Nb$_{2}$Fe$_{3}$Pt$_{4}$ intermetallic [C2/m] by r2SCAN meta-GGA -> number of 4d electrons per niobium atom in filled states 4.3, centroid of the occupied Nb 4d PDOS (E$_{F}$ = 0) -3.06 eV, number of 3d electrons per iron atom in filled states 6.6, centroid of the occupied Fe 3d PDOS (E$_{F}$ = 0) -3.02 eV, number of 5d electrons per platinum atom in filled states 8.9, centroid of the occupied Pt 5d PDOS (E$_{F}$ = 0) -4.14 eV
CsCaBiO$_{3}$ (cesium calcium bismuth oxide) [P2$_{1}$/m] by r2SCAN+rVV10 -> number of 5p electrons per cesium atom in filled states 5.9, band center ε_5p − E$_{VBM}$ of occupied Cs states -8.07 eV, number of 6s electrons per bismuth atom in filled states 1.5, band center ε_6s − E$_{VBM}$ of occupied Bi states -8.57 eV, number of 6p electrons per bismuth atom in filled states 1.6, band center ε_6p − E$_{VBM}$ of occupied Bi states -3.20 eV
IrSe$_{2}$F [R3m] by r2SCAN+rVV10 -> number of 5d electrons per iridium atom in filled states 7.7, band center ε_5d − E$_{VBM}$ of occupied Ir states -2.67 eV, number of 4p electrons per selenium atom in filled states 3.8, band center ε_4p − E$_{VBM}$ of occupied Se states -3.60 eV, number of 2p electrons per fluorine atom in filled states 5.4, band center ε_2p − E$_{VBM}$ of occupied F states -5.19 eV
NdIr$_{3}$B$_{2}$ (neodymium iridium boride) [P6/mmm] by r2SCAN meta-GGA -> number of 5d electrons per neodymium atom in filled states 2.2, centroid of the occupied Nd 5d PDOS (E$_{F}$ = 0) -3.40 eV, number of 5d electrons per iridium atom in filled states 7.8, centroid of the occupied Ir 5d PDOS (E$_{F}$ = 0) -3.67 eV, number of 2p electrons per boron atom in filled states 2.5, centroid of the occupied B 2p PDOS (E$_{F}$ = 0) -4.96 eV
Ti$_{6}$Fe$_{5}$Rh intermetallic [Cmmm] by r2SCAN meta-GGA -> number of 3d electrons per titanium atom in filled states 2.9, centroid of the occupied Ti 3d PDOS (E$_{F}$ = 0) -2.24 eV, number of 3d electrons per iron atom in filled states 6.9, centroid of the occupied Fe 3d PDOS (E$_{F}$ = 0) -1.92 eV, number of 4d electrons per rhodium atom in filled states 8.3, centroid of the occupied Rh 4d PDOS (E$_{F}$ = 0) -3.70 eV
C$_{7}$H$_{5}$ClN$_{2}$O$_{3}$ [P2$_{1}$/c] by r2SCAN+rVV10 -> number of 2p electrons per carbon atom in filled states 2.6, band center ε_2p − E$_{VBM}$ of occupied C states -4.60 eV, number of 1s electrons per hydrogen atom in filled states 0.6, band center ε_1s − E$_{VBM}$ of occupied H states -5.94 eV, number of 2p electrons per oxygen atom in filled states 4.5, band center ε_2p − E$_{VBM}$ of occupied O states -2.95 eV
RbCuI2Cl6 [P-1] by r2SCAN+rVV10 -> number of 3p electrons per chlorine atom in filled states 5.4, band center ε_3p − E$_{VBM}$ of occupied Cl states -2.48 eV
VCo2Pt6 [Fmmm] by r2SCAN meta-GGA -> number of 3d electrons per vanadium atom in filled states 3.8, centroid of the occupied V 3d PDOS (E$_{F}$ = 0) -2.82 eV, number of 3d electrons per cobalt atom in filled states 7.6, centroid of the occupied Co 3d PDOS (E$_{F}$ = 0) -2.83 eV, number of 5d electrons per platinum atom in filled states 9.0, centroid of the occupied Pt 5d PDOS (E$_{F}$ = 0) -3.74 eV